| Formula | Symmetry | Theory | Remark | Result |
|---|---|---|---|---|
| Fe1 Gd1 Si1 | P4/nmm | DFT-r2SCAN | - | unscreened free-electron (Drude) plasma energy 3.27 eV; lowest principal unscreened plasma frequency 2.34 eV; lowest bulk plasmon energy 15.90 eV; solar energy absorption of an opaque layer 50 %; visible light transmission (VLT) through a 10 nm film 31 %; hyperbolic bandwidth 0.00 eV |
| Ag2 Ba1 Sb2 | P4/nmm | r²SCAN+rVV10 | - | ε_2 at 0.5 eV excluding the intraband (Drude) term 28; ε_2 at 0.75 eV excluding the intraband (Drude) term 17; ε_2 at 1 eV excluding the intraband (Drude) term 8.3; ε_2 at 1.25 eV excluding the intraband (Drude) term 4.9; ε_2 at 1.5 eV excluding the intraband (Drude) term 3.6; ε_2 at 2 eV excluding the intraband (Drude) term 10 |
| C1 Ga1 Sc1 Ti2 | P4/mmm | DFT-r2SCAN | metallic, and in good metals electrons carry most of the heat | ratio of bulk modulus to shear modulus 1.33; longitudinal elastic wave velocity (v_l) 7.67 km/s; shear-wave speed c_s 4.70 km/s; average sound speed v_avg 5.19 km/s; Debye temp. 622 K; κ_ph,min 1.5 W/mK |
| Fr3 In1 P2 | Ibam | r²SCAN+rVV10 | - | theoretical energy band gap 0.51 eV |